First-principles data

bare Ir(111), surface Ir atom (bonded to 9 Ir, and to Ru of the adsorbate; level with the adsorbate-free surface's top heavy atom) beside intact adsorbed RuO4, coverage 0.98 per nm² / r2SCAN on r2SCAN+rVV10 geometries (remark: at best metastable, as a reacted form is lower) / Bader charge of Ir (ground state): -0.08 e / Bader charge of Ir (with the core hole, counting its charge): -0.24 e